Computed values

* CsKWF6 [P42/mmc]: WC energy relative to the F-43m ordering -3.634 meV atom⁻¹
* ZrCoAs [P-42m]: LDA (remark: doubtful: it includes the strain energy of another functional's geometry) energy relative to the F-43m ordering 444.8 meV atom⁻¹
* tetragonal TiPbLiH6 [P4/nmm]: vdW-DF-cx (remark: doubtful: it includes the strain energy of another functional's geometry) energy relative to the F-43m ordering 29.41 meV atom⁻¹